We ran rev-vdW-DF2 on Co(PF3)2 on Co/Si-terminated CoSi(100) (remark: a bond is so stretched that an adsorbate may be little more than its pieces; some starts fell apart, so it may be short-lived) and found that its shortest bond from adsorbate Co to surface Si is 2.17 Å, its shortest bond from adsorbate Co to surface Co is 2.54 Å, its shortest bond from adsorbate P to surface Co is 2.04 Å, its Co-P bond length within the adsorbate is 2.73 Å and its longest F-P bond length within the adsorbate is 1.64 Å.
When atomic Co adsorbed on Si-terminated CoSi2(111) precovered with 16.1 Si per nm² (simulation cell of 1.12 nm² in the surface plane) is calculated with rev-vdW-DF2, the shortest bond from adsorbate Co to surface Si is 2.23 Å.